Relaxed structures from a DFT study of a C vacancy near the interface of nitrided SiO2 on the polar faces of 4H-SiC

They can include metastable forms and reference structures, such as a clean host or a free molecule. Learned potentials proposed many of the starting structures, and made any amorphous part.

A periodic cell (C82H3N13O62Si122, charge -2), relaxed in r2SCAN:
282
Lattice="11.0972 0 0 -0.4268 11.089 0 -0.4669 -0.38 26.8402" pbc="T T T"
C 7.956 0.695 0.54
C 2.003 2.053 0.711
C 3.266 7.279 0.696
C 0.185 7.943 0.684
C 10.104 2.935 0.792
C 6.312 6.508 0.766
N 4.975 1.367 0.927
C 1.191 5.057 0.852
N 8.341 8.777 0.878
N 5.374 9.558 0.874
N 2.423 10.242 0.933
N 10.515 10.965 0.881
N 7.067 3.599 0.969
N 4.166 4.271 0.978
N 9.225 5.82 0.996
Si 9.701 1.126 1.312
Si 5.001 7.846 1.303
Si 1.974 8.541 1.335
Si 10.014 9.283 1.296
Si 7.073 9.998 1.27
Si 1.548 0.315 1.366
Si 6.649 1.895 1.365
Si 3.729 2.575 1.386
Si 0.741 3.333 1.423
Si 8.75 4.131 1.438
Si 2.919 5.505 1.437
Si 8.021 7.069 1.414
Si 4.106 10.75 1.384
Si 5.814 4.764 1.451
Si -0.183 6.246 1.47
C 1.54 0.368 3.238
C 9.648 1.128 3.196
C 6.676 1.847 3.247
C 4.97 7.764 3.208
C 1.976 8.481 3.213
C 10.093 9.23 3.191
C 7.099 10.024 3.189
C 3.678 2.572 3.276
C 0.723 3.337 3.274
C 8.805 4.083 3.295
C 5.828 4.815 3.31
C 2.859 5.553 3.296
C -0.143 6.282 3.311
C 7.953 7.048 3.278
C 4.104 10.727 3.266
Si 6.241 0.132 3.9
Si 3.23 0.851 3.934
Si 0.265 1.609 3.871
Si 8.376 2.347 3.897
Si 5.391 3.075 3.923
Si 2.425 3.818 3.927
Si 10.523 4.556 3.928
Si 7.53 5.32 3.934
Si 4.559 6.053 3.92
Si 1.568 6.779 3.916
Si 9.666 7.533 3.91
Si 6.677 8.292 3.873
Si 3.683 8.997 3.88
Si 0.694 9.716 3.86
Si 8.814 10.483 3.853
C 0.245 1.637 5.718
C 0.699 9.682 5.711
C 8.821 10.481 5.748
C 6.234 0.129 5.796
C 3.203 0.843 5.841
C 8.371 2.351 5.775
C 5.387 3.075 5.807
C 2.422 3.824 5.802
C 10.523 4.569 5.798
C 7.529 5.319 5.807
C 4.561 6.056 5.8
C 1.571 6.774 5.798
C 9.663 7.526 5.782
C 6.678 8.281 5.773
C 3.689 8.991 5.779
Si 9.676 1.124 6.4
Si 6.679 1.851 6.433
Si 3.672 2.567 6.447
Si 0.708 3.331 6.418
Si 8.81 4.078 6.413
Si 5.826 4.81 6.435
Si 2.858 5.548 6.428
Si -0.149 6.302 6.417
Si 7.966 7.048 6.426
Si 4.98 7.781 6.427
Si 1.984 8.502 6.431
Si 10.114 9.249 6.419
Si 7.117 10.003 6.413
Si 4.082 10.72 6.448
Si 1.41 0.322 6.455
C 9.76 1.132 8.243
C 6.705 1.849 8.319
C 3.682 2.56 8.316
C 0.715 3.41 8.292
C 8.813 4.101 8.282
C 5.836 4.814 8.32
C 2.887 5.543 8.302
C -0.137 6.32 8.289
C 7.994 7.068 8.314
C 5.003 7.777 8.316
C 2.029 8.441 8.323
C 10.191 9.295 8.28
C 7.138 10.006 8.3
C 4.079 10.715 8.337
Si 0.477 0.05 8.684
Si 10.103 2.845 8.849
Si 8.069 0.634 8.915
Si 1.905 2.042 8.937
Si 7.129 3.586 8.933
Si 1.159 5.115 8.889
Si 9.271 5.815 8.924
Si 6.287 6.552 8.942
Si 0.298 8.036 8.931
Si 8.486 8.825 8.92
Si 4.971 1.345 8.952
Si 4.125 4.293 8.956
Si 3.303 7.258 8.957
Si 5.414 9.505 8.951
Si 2.305 10.187 9.03
C 10.117 2.852 10.711
C -0.01 -0.07 10.82
C 8.036 0.64 10.823
C 2.082 2.095 10.815
C 7.159 3.6 10.833
C 1.186 5.118 10.759
C 9.293 5.81 10.833
C 6.304 6.553 10.843
C 8.462 8.799 10.825
C 5.015 1.361 10.855
C 4.171 4.33 10.869
C 3.309 7.266 10.874
C 0.315 8.024 10.859
C 5.45 9.489 10.857
C 2.475 10.204 10.952
Si 0.76 3.345 11.167
Si 9.787 1.134 11.389
Si 6.735 1.867 11.433
Si 8.894 4.068 11.427
Si 8.025 7.07 11.424
Si 10.182 9.33 11.432
Si 7.165 10.011 11.44
Si 1.63 0.399 11.528
Si 3.73 2.606 11.482
Si 5.89 4.828 11.473
Si 2.867 5.542 11.491
Si -0.097 6.292 11.48
Si 5.013 7.758 11.492
Si 2.016 8.491 11.511
Si 4.173 10.717 11.488
C 0.754 3.346 12.897
C 9.763 1.182 13.325
C 6.719 1.888 13.316
C 8.029 7.071 13.3
C 7.149 10.02 13.343
C 3.723 2.619 13.406
C 8.926 4.062 13.36
C 5.931 4.84 13.399
C 2.851 5.509 13.443
C 4.999 7.73 13.426
C 1.995 8.481 13.408
C 10.151 9.324 13.384
C 4.176 10.718 13.391
C 1.631 0.43 13.548
C -0.105 6.263 13.453
Si 0.386 1.847 13.912
Si 8.446 2.364 13.914
Si 2.238 3.744 13.907
Si -0.353 4.396 13.911
Si 7.688 5.343 13.916
Si 9.708 7.601 13.946
Si 3.714 8.988 13.947
Si 8.849 10.567 13.932
Si 6.295 0.165 13.952
Si 3.368 0.895 14.039
Si 5.459 3.133 13.992
Si 6.732 8.277 13.967
Si 4.579 5.972 14.053
Si 1.589 6.735 14.091
Si 0.746 9.757 14.082
C 0.755 3.319 15.217
O 7.962 5.468 15.544
H 6.748 8.269 15.451
O 8.432 2.205 15.566
O 3.521 8.933 15.581
O 8.603 10.749 15.584
N 6.351 0.417 15.709
O 3.684 0.977 15.673
O 4.58 5.689 15.706
N 9.534 7.784 15.674
N 5.426 3.111 15.767
N 0.762 9.435 15.848
N 1.647 6.793 15.886
Si 7.975 0.767 16.186
Si 5.11 1.473 16.305
H 0.74 3.294 16.307
Si 2.155 8.437 16.298
Si 9.001 6.335 16.426
Si 5.037 4.498 16.726
O 10.361 5.452 16.733
Si -0.6 8.78 16.704
Si 0.62 6.264 17.186
O 6.136 5.172 17.731
O 7.971 0.882 17.775
O 3.933 3.935 17.83
O 8.238 6.786 17.756
O 0.039 7.69 17.75
O 2.606 8.421 17.837
O 9.765 9.688 17.84
O 4.956 1.531 17.932
Si 6.889 6.359 18.515
O 1.165 5.66 18.622
Si 4.022 2.596 18.747
O 5.966 7.685 18.682
O 0.299 0.652 18.828
O 2.542 1.984 18.972
Si 10.02 10.475 19.217
Si 7.644 0.399 19.267
O 6.052 10.35 19.318
Si 2.483 8.854 19.366
O 2.09 10.423 19.398
Si 1.737 0.742 19.573
Si 5.553 8.847 19.731
O 9.021 -0.222 19.808
O 7.439 5.827 19.936
Si 0.686 6.386 20.027
O 3.966 8.788 20.003
O 7.416 1.744 20.136
O 10.142 6.233 20.129
O 1.45 7.839 20.114
O 4.63 2.831 20.222
O -0.371 9.81 20.559
Si 8.803 5.535 20.754
O 8.923 3.905 20.871
O 6.249 8.45 21.13
O 1.413 0.872 21.173
Si 7.919 2.714 21.343
O 1.183 5.65 21.391
Si 5.124 2.62 21.741
Si 0.206 10.677 21.827
O 6.547 3.383 21.914
O 5.429 1.072 22.138
O 8.559 6.149 22.22
O 7.588 10.431 22.163
O 8.655 1.838 22.495
Si 6.6 9.207 22.497
O 10.518 0.041 22.771
O 3.977 3.114 22.752
O 1.257 9.904 22.79
Si 8.964 0.33 23.009
Si 1.275 5.779 22.996
O 5.291 9.806 23.223
O 2.318 6.928 23.44
Si 5.269 0.235 23.518
O 1.824 4.371 23.538
Si 7.715 6.611 23.497
O 7.319 8.164 23.455
O 6.386 5.701 23.665
O -0.121 6.111 23.725
O 3.707 0.227 23.849
Si 3.171 3.655 24.038
Si 2.027 10.36 24.152
O 8.609 0.007 24.57
O 4.574 7.314 24.649
O 6.13 0.859 24.755
O 4.189 4.675 24.77
Si 5.28 5.862 24.828
O 8.623 6.537 24.808
Si 2.979 7.522 24.785
O 2.57 9.061 24.918
O 1.49 0.134 25.107
O 2.627 2.526 25.055
Si 10.11 6.041 25.098
O -0.073 2.154 25.2
O 8.25 2.357 25.334
O 9.953 4.456 25.44
Si 7.582 0.856 25.522
Si 1.403 1.649 25.687
Si 9.712 2.901 25.824
O 2.533 6.694 26.108
O -0.297 7.138 26.106
O 6.099 5.876 26.206
H 0.78 4.693 26.603

A periodic cell (C82H3N13O62Si122, charge +2), relaxed in HSE06:
282
Lattice="11.0972 0 0 -0.4268 11.089 0 -0.4669 -0.38 26.8402" pbc="T T T"
C 7.989 0.704 0.557
C 2.03 2.064 0.727
C 3.286 7.294 0.698
C 0.202 7.947 0.687
C 10.13 2.942 0.815
C 6.338 6.518 0.758
C 1.215 5.062 0.884
N 8.373 8.791 0.913
N 5.405 9.572 0.894
N 10.545 10.973 0.923
N 5.007 1.38 0.951
N 7.095 3.61 0.997
N 4.194 4.286 1.001
N 9.246 5.825 1.035
N 2.45 10.253 0.969
Si 9.727 1.139 1.309
Si 5.026 7.856 1.285
Si 1.99 8.551 1.334
Si 10.045 9.289 1.298
Si 7.104 10.014 1.261
Si 1.577 0.328 1.354
Si 6.685 1.904 1.357
Si 3.759 2.592 1.367
Si 0.765 3.334 1.428
Si 8.775 4.137 1.44
Si 5.843 4.782 1.445
Si 2.946 5.521 1.433
Si 8.045 7.079 1.411
Si 4.141 10.762 1.369
Si -0.163 6.251 1.473
C 9.681 1.135 3.227
C 4.992 7.776 3.208
C 1.99 8.5 3.244
C 10.124 9.241 3.226
C 7.127 10.032 3.199
C 1.577 0.382 3.266
C 6.71 1.859 3.257
C 3.714 2.596 3.276
C 0.746 3.338 3.307
C 8.83 4.09 3.314
C 5.856 4.832 3.317
C 2.882 5.569 3.307
C -0.121 6.291 3.332
C 7.977 7.061 3.292
C 4.142 10.735 3.268
Si 8.833 10.488 3.844
Si 6.278 0.144 3.881
Si 3.293 0.875 3.872
Si 0.292 1.613 3.861
Si 8.405 2.357 3.892
Si 5.431 3.094 3.899
Si 2.454 3.837 3.911
Si 10.544 4.566 3.923
Si 7.556 5.332 3.925
Si 4.584 6.067 3.907
Si 1.589 6.788 3.909
Si 9.686 7.538 3.907
Si 6.697 8.3 3.861
Si 3.711 9.005 3.862
Si 0.719 9.736 3.854
C 6.272 0.141 5.79
C 3.296 0.881 5.808
C 0.292 1.618 5.791
C 8.413 2.352 5.791
C 5.434 3.096 5.795
C 2.448 3.84 5.802
C 10.548 4.572 5.808
C 7.558 5.327 5.81
C 4.58 6.066 5.799
C 1.586 6.798 5.806
C 9.689 7.541 5.8
C 6.694 8.285 5.776
C 3.71 9.006 5.779
C 0.725 9.74 5.798
C 8.832 10.481 5.759
Si 1.58 0.385 6.209
Si 9.675 1.106 6.383
Si 6.707 1.862 6.414
Si 3.733 2.62 6.4
Si 0.739 3.353 6.396
Si 8.831 4.088 6.404
Si 5.853 4.828 6.419
Si 2.879 5.572 6.41
Si -0.129 6.307 6.407
Si 7.976 7.052 6.416
Si 4.997 7.783 6.415
Si 2.018 8.511 6.415
Si 10.102 9.259 6.404
Si 7.122 9.997 6.402
Si 4.147 10.72 6.404
C 9.708 1.107 8.266
C 6.711 1.864 8.306
C 3.733 2.593 8.281
C 0.732 3.317 8.279
C 8.827 4.089 8.278
C 5.846 4.82 8.31
C 2.875 5.567 8.292
C -0.134 6.306 8.286
C 7.984 7.048 8.312
C 4.99 7.78 8.31
C 1.991 8.527 8.317
C 10.133 9.266 8.301
C 7.123 9.999 8.3
C 4.123 10.741 8.306
Si 7.977 0.625 8.945
Si 5.008 1.371 8.949
Si 2.054 2.152 8.91
Si 10.083 2.845 8.871
Si 7.131 3.597 8.941
Si 1.169 5.105 8.896
Si 9.266 5.804 8.938
Si 6.273 6.546 8.949
Si 8.398 8.769 8.949
Si 4.147 4.341 8.957
Si 3.299 7.275 8.968
Si 0.288 8.01 8.964
Si 5.424 9.484 8.957
Si 2.507 10.163 9.013
Si 10.458 10.956 8.983
C 2.038 2.047 10.734
C 10.08 2.834 10.71
C 1.164 5.104 10.746
C -0.102 -0.098 10.838
C 7.99 0.632 10.83
C 4.995 1.365 10.831
C 7.137 3.598 10.828
C 9.271 5.8 10.832
C 6.272 6.544 10.838
C 8.414 8.78 10.831
C 5.412 9.483 10.846
C 4.143 4.325 10.853
C 3.278 7.268 10.862
C 0.277 8.012 10.858
C 2.42 10.23 10.868
Si 0.717 3.338 11.144
Si 9.701 1.155 11.448
Si 6.704 1.878 11.449
Si 8.86 4.067 11.446
Si 7.988 7.044 11.442
Si 1.588 0.392 11.53
Si 3.717 2.598 11.47
Si 5.866 4.821 11.488
Si 2.842 5.535 11.502
Si -0.125 6.268 11.5
Si 4.986 7.747 11.505
Si 1.977 8.476 11.5
Si 10.115 9.262 11.489
Si 7.12 9.999 11.465
Si 4.156 10.732 11.476
C 0.742 3.318 12.862
C 9.73 1.167 13.331
C 6.684 1.883 13.307
C 7.999 7.058 13.296
C 7.107 10.007 13.339
C 4.136 10.71 13.349
C 3.687 2.608 13.363
C 8.906 4.046 13.352
C 5.907 4.83 13.39
C 2.824 5.498 13.425
C -0.126 6.247 13.438
C 4.968 7.718 13.414
C 1.967 8.481 13.366
C 10.112 9.312 13.38
C 1.593 0.412 13.483
Si 0.359 1.837 13.895
Si 8.406 2.356 13.93
Si 2.213 3.732 13.885
Si -0.371 4.378 13.897
Si 7.668 5.331 13.927
Si 3.683 8.978 13.933
Si 6.257 0.163 13.954
Si 3.339 0.887 14.009
Si 5.425 3.128 13.999
Si 9.676 7.579 13.964
Si 6.7 8.261 13.975
Si 8.799 10.551 13.95
Si 4.552 5.956 14.063
Si 1.567 6.728 14.094
Si 0.718 9.734 14.076
C 0.737 3.293 15.175
O 7.969 5.456 15.529
H 6.711 8.259 15.452
O 3.478 8.944 15.545
O 3.641 0.971 15.621
O 8.393 2.186 15.559
O 8.546 10.742 15.573
N 6.299 0.417 15.684
N 5.371 3.106 15.748
O 4.546 5.668 15.691
N 9.503 7.783 15.664
N 0.735 9.425 15.805
N 1.636 6.797 15.858
Si 7.92 0.756 16.201
Si 5.055 1.47 16.299
H 0.718 3.265 16.262
Si 2.129 8.438 16.298
Si 8.996 6.323 16.435
Si 5.016 4.498 16.746
O 10.371 5.449 16.673
Si -0.621 8.781 16.701
Si 0.615 6.257 17.183
O 6.134 5.184 17.699
O 8.229 6.772 17.747
O 0.032 7.685 17.708
O 7.907 0.871 17.771
O 3.928 3.93 17.838
O 2.584 8.435 17.817
O 9.785 9.706 17.822
O 4.901 1.521 17.906
Si 6.884 6.351 18.53
O 1.157 5.657 18.604
O 5.969 7.674 18.696
O 0.281 0.662 18.831
Si 3.995 2.588 18.764
O 2.515 1.987 18.957
Si 10.018 10.479 19.223
Si 7.62 0.376 19.278
O 6.025 10.337 19.31
Si 2.466 8.858 19.36
O 2.069 10.423 19.373
Si 1.722 0.743 19.573
Si 5.536 8.838 19.74
O 8.998 -0.263 19.772
O 7.452 5.803 19.928
Si 0.686 6.373 20.03
O 3.946 8.771 19.979
O 7.417 1.72 20.141
O 10.149 6.202 20.12
O 1.427 7.836 20.078
O 4.62 2.792 20.226
O -0.374 9.826 20.564
Si 8.813 5.505 20.752
O 8.929 3.879 20.855
O 6.217 8.463 21.146
O 1.424 0.873 21.171
Si 7.92 2.702 21.338
O 1.201 5.665 21.396
Si 5.13 2.613 21.746
Si 0.213 10.689 21.831
O 6.549 3.38 21.893
O 5.436 1.076 22.174
O 8.574 6.111 22.221
O 7.614 10.419 22.164
O 8.643 1.837 22.504
Si 6.616 9.208 22.503
O 10.532 0.063 22.777
O 3.998 3.126 22.761
O 1.261 9.925 22.806
Si 8.976 0.332 22.999
Si 1.303 5.779 22.998
O 5.334 9.815 23.27
O 7.348 8.154 23.438
Si 5.287 0.236 23.545
O 1.84 4.369 23.541
Si 7.735 6.604 23.485
O 2.355 6.912 23.46
O 6.399 5.71 23.685
O -0.081 6.12 23.753
O 3.731 0.212 23.897
Si 3.193 3.668 24.036
Si 2.035 10.359 24.163
O 8.628 0.023 24.572
O 4.585 7.322 24.729
O 6.14 0.868 24.796
O 4.197 4.688 24.792
Si 5.295 5.867 24.836
O 8.642 6.534 24.805
Si 2.989 7.526 24.799
O 2.548 9.053 24.943
O 1.517 0.139 25.145
O 2.654 2.55 25.081
Si 10.128 6.054 25.095
O -0.047 2.172 25.232
O 8.273 2.373 25.373
Si 7.605 0.871 25.504
O 9.984 4.48 25.499
Si 1.433 1.663 25.676
Si 9.737 2.919 25.827
O 2.526 6.718 26.145
O -0.301 7.142 26.144
O 6.116 5.861 26.228
H 0.784 4.688 26.634

A periodic cell (C82H3N13O62Si122, charge +1, net moment 1 μB), relaxed in HSE06:
282
Lattice="11.0972 0 0 -0.4268 11.089 0 -0.4669 -0.38 26.8402" pbc="T T T"
C 7.995 0.715 0.56
C 2.036 2.078 0.729
C 3.291 7.311 0.711
C 0.208 7.963 0.699
C 10.134 2.954 0.818
C 6.343 6.535 0.765
C 1.22 5.078 0.884
N 8.384 8.806 0.925
N 5.413 9.584 0.895
N 10.551 10.987 0.926
N 5.013 1.394 0.95
N 7.1 3.623 0.997
N 4.199 4.304 0.998
N 9.252 5.84 1.037
N 2.456 10.267 0.97
Si 9.734 1.15 1.321
Si 5.032 7.872 1.299
Si 10.056 9.306 1.321
Si 7.111 10.026 1.275
Si 1.584 0.343 1.37
Si 6.69 1.917 1.365
Si 3.766 2.608 1.373
Si 0.771 3.35 1.433
Si 8.78 4.151 1.448
Si 2.951 5.537 1.441
Si 8.053 7.094 1.422
Si 1.993 8.571 1.354
Si 4.147 10.775 1.379
Si 5.849 4.797 1.45
Si -0.156 6.267 1.482
C 9.688 1.148 3.228
C 4.997 7.791 3.216
C 10.138 9.262 3.245
C 7.133 10.046 3.207
C 1.586 0.404 3.267
C 6.718 1.87 3.26
C 3.721 2.614 3.272
C 0.751 3.356 3.303
C 8.835 4.102 3.316
C 5.862 4.848 3.317
C 2.886 5.587 3.311
C -0.116 6.309 3.335
C 7.985 7.076 3.298
C 1.99 8.524 3.262
C 4.147 10.749 3.268
Si 6.28 0.155 3.891
Si 3.298 0.893 3.884
Si 0.302 1.629 3.876
Si 8.414 2.366 3.9
Si 5.439 3.109 3.901
Si 2.459 3.851 3.914
Si 10.549 4.582 3.925
Si 7.563 5.346 3.931
Si 4.588 6.081 3.914
Si 1.592 6.808 3.92
Si 9.695 7.558 3.919
Si 6.702 8.314 3.872
Si 3.714 9.022 3.876
Si 0.731 9.778 3.904
Si 8.841 10.502 3.859
C 6.273 0.146 5.798
C 3.32 0.907 5.784
C 0.291 1.648 5.774
C 8.421 2.356 5.798
C 5.452 3.112 5.789
C 2.452 3.853 5.8
C 10.546 4.593 5.803
C 7.566 5.339 5.812
C 4.584 6.077 5.802
C 1.586 6.816 5.812
C 9.697 7.561 5.807
C 6.697 8.293 5.782
C 3.711 9.018 5.787
C 8.837 10.491 5.769
C 0.743 9.808 5.853
Si 1.614 0.495 6.374
Si 9.697 1.113 6.394
Si 6.714 1.867 6.417
Si 3.753 2.633 6.394
Si 0.732 3.371 6.391
Si 8.836 4.093 6.406
Si 5.861 4.839 6.422
Si 2.879 5.583 6.414
Si -0.128 6.32 6.412
Si 7.983 7.063 6.422
Si 4.996 7.794 6.422
Si 2.013 8.534 6.435
Si 10.118 9.279 6.425
Si 7.126 10.006 6.411
Si 4.137 10.737 6.413
C 9.752 1.077 8.277
C 6.719 1.85 8.307
C 3.758 2.611 8.269
C 0.725 3.342 8.269
C 8.827 4.076 8.278
C 5.849 4.821 8.31
C 2.877 5.561 8.292
C -0.139 6.296 8.289
C 7.978 7.038 8.315
C 4.985 7.778 8.315
C 1.987 8.494 8.33
C 10.112 9.236 8.317
C 7.111 9.993 8.307
C 4.07 10.738 8.316
Si 2.044 2.098 8.774
Si 8 0.613 8.942
Si 4.999 1.362 8.939
Si 10.094 2.829 8.863
Si 7.13 3.587 8.935
Si 4.148 4.333 8.947
Si 1.166 5.096 8.889
Si 9.263 5.792 8.935
Si 6.27 6.542 8.947
Si 3.291 7.266 8.968
Si 0.279 7.992 8.965
Si 8.391 8.758 8.952
Si 5.396 9.49 8.957
Si 2.399 10.162 9.031
Si -0.552 10.901 9.007
C 2.03 2.006 10.661
C 10.077 2.816 10.704
C 1.163 5.085 10.742
C 7.988 0.618 10.83
C 4.992 1.346 10.824
C 7.133 3.583 10.824
C 4.139 4.308 10.847
C 9.267 5.784 10.832
C 6.268 6.53 10.839
C 8.406 8.762 10.838
C 5.406 9.47 10.848
C -0.118 -0.125 10.871
C 3.274 7.25 10.866
C 0.272 7.995 10.866
C 2.417 10.2 10.898
Si 0.729 3.303 11.108
Si 9.698 1.134 11.446
Si 6.698 1.86 11.439
Si 3.698 2.572 11.432
Si 8.86 4.048 11.434
Si 7.983 7.027 11.44
Si 1.582 0.371 11.517
Si 5.86 4.805 11.478
Si 2.84 5.517 11.492
Si -0.126 6.249 11.492
Si 4.981 7.734 11.5
Si 1.975 8.457 11.507
Si 10.106 9.245 11.497
Si 7.114 9.985 11.46
Si 4.145 10.713 11.474
C 0.748 3.289 12.834
C 9.724 1.153 13.333
C 6.68 1.867 13.302
C 3.68 2.587 13.341
C 8.904 4.028 13.343
C 7.996 7.039 13.299
C 7.104 9.992 13.34
C 5.904 4.813 13.386
C 2.822 5.479 13.422
C -0.129 6.226 13.436
C 4.965 7.703 13.414
C 1.962 8.458 13.378
C 10.106 9.29 13.392
C 4.134 10.694 13.353
C 1.589 0.395 13.485
Si 6.252 0.147 13.949
Si 0.358 1.818 13.881
Si 8.402 2.341 13.922
Si 2.211 3.711 13.864
Si -0.368 4.354 13.869
Si 7.666 5.311 13.921
Si 3.68 8.962 13.933
Si 8.796 10.536 13.949
Si 3.333 0.871 14
Si 5.415 3.11 13.98
Si 9.674 7.557 13.963
Si 6.697 8.245 13.971
Si 4.55 5.941 14.053
Si 1.563 6.706 14.092
Si 0.714 9.718 14.074
C 0.734 3.279 15.153
H 6.71 8.243 15.45
O 7.969 5.43 15.528
O 3.479 8.925 15.549
O 3.635 0.963 15.617
O 8.385 2.178 15.556
O 8.54 10.729 15.576
N 6.294 0.406 15.684
N 5.36 3.095 15.737
O 4.548 5.662 15.688
N 9.506 7.756 15.668
N 0.732 9.407 15.81
N 1.631 6.775 15.862
Si 7.915 0.747 16.193
H 0.711 3.258 16.24
Si 5.049 1.46 16.288
Si 2.126 8.419 16.292
Si 8.995 6.297 16.433
Si 5.011 4.487 16.733
O 10.368 5.425 16.693
Si -0.621 8.759 16.7
Si 0.612 6.239 17.186
O 6.124 5.169 17.701
O 8.224 6.749 17.744
O 0.029 7.667 17.716
O 7.907 0.866 17.767
O 3.922 3.922 17.831
O 2.58 8.42 17.815
O 9.782 9.683 17.824
O 4.899 1.514 17.899
Si 6.878 6.337 18.525
O 1.156 5.647 18.614
O 5.968 7.665 18.696
O 0.276 0.649 18.822
Si 3.991 2.579 18.752
O 2.51 1.978 18.945
Si 10.014 10.466 19.217
Si 7.618 0.371 19.269
O 6.024 10.331 19.305
Si 2.463 8.85 19.353
O 2.066 10.415 19.368
Si 1.718 0.735 19.561
Si 5.534 8.832 19.735
O 8.995 -0.27 19.767
O 7.444 5.799 19.93
Si 0.681 6.372 20.031
O 3.944 8.767 19.974
O 7.415 1.714 20.136
O 10.143 6.201 20.122
O 1.424 7.833 20.08
O 4.608 2.782 20.22
O -0.378 9.824 20.566
O 8.925 3.876 20.85
Si 8.807 5.503 20.751
O 6.212 8.465 21.144
O 1.42 0.873 21.159
Si 7.913 2.7 21.33
O 1.191 5.672 21.404
Si 5.123 2.615 21.74
Si 0.209 10.694 21.828
O 6.542 3.384 21.877
O 5.437 1.082 22.174
O 8.571 6.106 22.222
O 7.615 10.419 22.161
O 8.633 1.838 22.501
Si 6.614 9.21 22.5
O 10.528 0.074 22.77
O 3.995 3.135 22.756
O 1.259 9.937 22.805
Si 8.971 0.336 23
Si 1.297 5.788 23.006
O 5.336 9.822 23.267
O 7.348 8.155 23.43
Si 5.291 0.243 23.548
O 1.842 4.378 23.542
Si 7.736 6.605 23.489
O 2.347 6.925 23.466
O 6.401 5.712 23.689
O -0.085 6.128 23.762
O 3.733 0.222 23.89
Si 3.194 3.676 24.036
Si 2.035 10.373 24.163
O 8.625 0.025 24.57
O 4.584 7.33 24.709
O 6.146 0.875 24.794
O 4.199 4.696 24.788
Si 5.295 5.877 24.84
O 8.644 6.546 24.807
Si 2.989 7.538 24.803
O 2.554 9.067 24.937
O 1.517 0.153 25.138
O 2.657 2.555 25.076
Si 10.128 6.066 25.11
O -0.042 2.186 25.233
O 8.281 2.375 25.37
Si 7.61 0.875 25.514
O 9.98 4.489 25.499
Si 1.436 1.674 25.685
Si 9.741 2.928 25.836
O 6.113 5.885 26.23
O 2.535 6.739 26.152
O -0.301 7.158 26.15
H 0.792 4.708 26.635
